DFT results

HSE predicts that In on Ga's site next to a vacancy of Ga in wurtzite GaN (P63mc) (charge 0, spin 3/2, about Cs symmetry, nucleus: Ga with 4 N at 1.92 to 1.94 Å, 1.94 Å from the atom with the most spin, mean of 2 alike) (remark: the isotropic part lacks core polarization) has an isotropic ⁶⁹Ga hyperfine coupling a of -33.3 MHz and an axial ⁶⁹Ga hyperfine coupling b (A∥ = a + 2b) of -0.32 MHz.